Computed values

According to r2SCAN, 197Au Mössbauer spectroscopy of SrAu4Sn6 (space group I-42m) has an Au quadrupole splitting of -0.95 mm/s, an electric field gradient Vzz at Au of -8.94 ×10²¹ V/m² and an asymmetry parameter of the electric field gradient at Au of 0.14.
At the r²SCAN+rVV10 level, 193Ir Mössbauer spectroscopy of Sr3Ir (space group Cmcm) shows an Ir quadrupole splitting of -0.84 mm/s, an electric field gradient Vzz at Ir of -5.17 ×10²¹ V/m² and an asymmetry parameter of the electric field gradient at Ir of 0.58.
According to r²SCAN+rVV10, 197Au Mössbauer spectroscopy of SrAu2Br8 (space group I422) has an Au quadrupole splitting of -0.10 mm/s, an electric field gradient Vzz at Au of -0.95 ×10²¹ V/m² and an asymmetry parameter of the electric field gradient at Au of 0.07.
According to r2SCAN, the 197Au Mössbauer spectrum of Ag2AuIn (space group I-4m2) has an Au quadrupole splitting of 0.19 mm/s, an electric field gradient Vzz at Au of 1.79 ×10²¹ V/m² and an asymmetry parameter of the electric field gradient at Au of 0.00.
At the r2SCAN level, 197Au Mössbauer spectroscopy of SrYAuS3 (space group Cmcm) shows an Au quadrupole splitting of 1.63 mm/s, an electric field gradient Vzz at Au of 13.4 ×10²¹ V/m² and an asymmetry parameter of the electric field gradient at Au of 0.98.
According to r2SCAN, 197Au Mössbauer spectroscopy of Y2CoAuAl4 (space group Amm2) has an Au quadrupole splitting of 1.66 mm/s, an electric field gradient Vzz at Au of 15.4 ×10²¹ V/m² and an asymmetry parameter of the electric field gradient at Au of 0.30.
At the r2SCAN level, 193Ir Mössbauer spectroscopy of La2IrAuC (space group P4/mmm) shows an Ir quadrupole splitting of -11.34 mm/s, an electric field gradient Vzz at Ir of -73.5 ×10²¹ V/m² and an asymmetry parameter of the electric field gradient at Ir of 0.00.
At the r2SCAN level, 193Ir Mössbauer spectroscopy of Ca2Ni3IrP4 (space group P-4m2) shows an Ir quadrupole splitting of -2.02 mm/s, an electric field gradient Vzz at Ir of -13.1 ×10²¹ V/m² and an asymmetry parameter of the electric field gradient at Ir of 0.00.
According to r2SCAN, 197Au Mössbauer spectroscopy of BaPdAuGa2 (space group P4/nmm) has an Au quadrupole splitting of -0.44 mm/s, an electric field gradient Vzz at Au of -4.19 ×10²¹ V/m² and an asymmetry parameter of the electric field gradient at Au of 0.00.
According to r2SCAN, 197Au Mössbauer spectroscopy of Zr6AuAl (space group P4/mmm) has an Au quadrupole splitting of 0.11 mm/s, an electric field gradient Vzz at Au of 1.02 ×10²¹ V/m² and an asymmetry parameter of the electric field gradient at Au of 0.00.
According to r2SCAN, 197Au Mössbauer spectroscopy of LaNiAuGe2 (space group I-4m2) has an Au quadrupole splitting of -0.13 mm/s, an electric field gradient Vzz at Au of -1.20 ×10²¹ V/m² and an asymmetry parameter of the electric field gradient at Au of 0.00.
At the r2SCAN level, the 197Au Mössbauer spectrum of YAu2Ga2 (space group I4/mmm) shows an Au quadrupole splitting of -2.01 mm/s, an electric field gradient Vzz at Au of -19.0 ×10²¹ V/m² and an asymmetry parameter of the electric field gradient at Au of 0.00.